With r2SCAN + harmonic transition-state theory, we obtain for a threefold-coordinated Ge atom with one dangling bond and three Ge neighbours, near the interface between SiO$_2$ and Ge(001) (1.1 Å into the Ge from interface 2, total charge 0, reaction: Ge• + H2 → Ge-H + H) (remark: one path at one site in one model; a doubtful saddle; no saddle lies above both ends; only H's modes are counted; no tunnelling; not checked against measurements) a H/D KIE for the forward step at 125 °C of 2.9 and a H/D KIE for the forward step at 400 °C of 1.9. With r2SCAN + harmonic transition-state theory, we obtain for a Si dangling bond (backed by two Si and one O) near the interface of SiO2 on Si(001) (model 3) (0.7 Å into the Si from interface 2, total charge +1, reaction: Si-H + H on an anion → bare Si + H2) (remark: one path at one site in one model; the H2 is bound to the site; only H's modes are counted; no tunnelling; the same calculation in HSE06 missed its lab check) a H/D KIE for the forward step at 125 °C of 2.4 and a H/D KIE for the forward step at 400 °C of 1.8. With r2SCAN + harmonic transition-state theory, we obtain for V_O defect in the interface region of a-Al$_2$O$_3$ on a-InGa$_3$Zn$_2$O$_8$ (1.3 Å into the amorphous Al2O3 from interface 2, total charge +1, reaction: H in the O vacancy → the vacancy + H on a nearby anion) (remark: one path at one site in one model; only H's modes are counted; no tunnelling; not checked against measurements) a H/D KIE for the forward step at 125 °C of 2.2, a H/D KIE for the forward step at 400 °C of 1.7, a hydrogen/deuterium rate ratio of the back reaction at 125 °C of 4.1 and a hydrogen/deuterium rate ratio of the back reaction at 400 °C of 2.4. With r2SCAN + harmonic transition-state theory, we obtain for an O vacancy near the interface of amorphous SiO2 on amorphous InGaZnO4 (model 2) (1.8 Å into the amorphous SiO2 from interface 2, total charge +2, reaction: H in the O vacancy + H on a nearby anion → the vacancy + H2) (remark: one path at one site in one model; only H's modes are counted, with one too many at the saddle; no tunnelling; not checked against measurements) a H/D KIE for the forward step at 125 °C of 2.3, a H/D KIE for the forward step at 400 °C of 1.4, a hydrogen/deuterium rate ratio of the back reaction at 125 °C of 0.9 and a hydrogen/deuterium rate ratio of the back reaction at 400 °C of 1.1. With r2SCAN + harmonic transition-state theory, we obtain for the dangling bond of a carbon antisite (top-layer silicon site, bonded to three carbon atoms) near the polar-face 4H-SiC–SiO$_2$ interface of model 4 (0.9 Å into the 4H-SiC from interface 1, the Si face, (0001), of 4H-SiC against SiO2, total charge 0, reaction: C-H → bare C + H on a nearby anion) (remark: one path at one site in one model; only H's modes are counted, with one too many at the saddle; no tunnelling; the same calculation in HSE06 missed its lab check) a H/D KIE for the forward step at 125 °C of 1.8 and a H/D KIE for the forward step at 400 °C of 1.4. With r2SCAN + harmonic transition-state theory, we obtain for an N DB with two Si back bonds near the Si$_3$N$_4$/GaN interfaces on the polar faces (2.4 Å into the amorphous Si3N4 from interface 2, the N face, (000-1), of GaN against Si3N4, total charge +1, reaction: N-H + H on an anion → bare N + H2) (remark: one path at one site in one model; a lower spin state wasn't relaxed; only H's modes are counted; no tunnelling; not checked against measurements) a H/D KIE for the forward step at 125 °C of 14.2, a H/D KIE for the forward step at 400 °C of 4.5, a hydrogen/deuterium rate ratio of the back reaction at 125 °C of 3.1 and a hydrogen/deuterium rate ratio of the back reaction at 400 °C of 2.3. With r2SCAN + harmonic transition-state theory, we obtain for three-coordinated Si defect (2 × Si, 1 × O neighbors) near the interface of Si(001) with a SiO$_2$/HfO$_2$ stack, SiO$_2$ next to the Si (0.6 Å into the Si from interface 1, the upper (001) face of Si against SiO2, total charge 0, reaction: Si• + H2O → Si-OH + H) (remark: one path at one site in one model; the released atom ends up bonded, not free; an end point may not be fully relaxed; only H's modes are counted; no tunnelling; not checked against measurements) a H/D KIE for the forward step at 125 °C of 5.7, a H/D KIE for the forward step at 400 °C of 2.8, a hydrogen/deuterium rate ratio of the back reaction at 125 °C of 1.9 and a hydrogen/deuterium rate ratio of the back reaction at 400 °C of 1.6. Calculations on V_O defect in the interface region of a-HfO$_2$ on a-InGa$_3$Zn$_2$O$_8$ (2.5 Å into the amorphous InGa3Zn2O8 from interface 1, total charge +1, reaction: H in the O vacancy → the vacancy + H on a nearby anion) with r2SCAN + harmonic transition-state theory (remark: one path at one site in one model; only H's modes are counted; no tunnelling; not checked against measurements) yield a H/D KIE for the forward step at 125 °C of 2.0, a H/D KIE for the forward step at 400 °C of 1.6, a hydrogen/deuterium rate ratio of the back reaction at 125 °C of 5.4 and a hydrogen/deuterium rate ratio of the back reaction at 400 °C of 2.8.